Calculated properties

AgGeHgNaSSe3 (space group P1) was studied in DSH+SOC, where its calculated E_gap equals 1.55 eV.